compound  system  theory  remark  common logarithm of the first-order rate constant (s⁻¹) at 200 °C  common logarithm of the first-order rate constant (s⁻¹) at 300 °C  common logarithm of the first-order rate constant (s⁻¹) at 400 °C
H out-diffusion at the ferromagnetic Ni(111) surface  the most weakly bound atom of an adsorbed layer of 10.5 H atoms/nm² (5 per cell), with the others left on the surface, from its most stable site 2.15 to 4.3 Å deep to that up to 2.15 Å deep, no tunneling  rev-vdW-DF2 + harmonic transition-state theory  not checked against measurements  7.7  8.6  9.2